amorphous InGaZnO4 of low density (5.24 g/cm³), 11 O atoms (those within 4 Å of the defect) at interstitial H (charge -1; as H on metal; nearest metals Zn at 1.6 Å, Zn at 2.6 Å, Ga at 2.7 Å, Zn at 3.1 Å and In at 3.1 Å)
functional: DFT (r2SCAN)
remark: not checked against measurements; a learned potential made the glass; usually not the lowest form at this charge; without the cell's charged background, about 0.2 eV higher per unit of positive charge
mean initial-state O 1s binding-energy shift (relative to the same atoms without the defect): -0.14 eV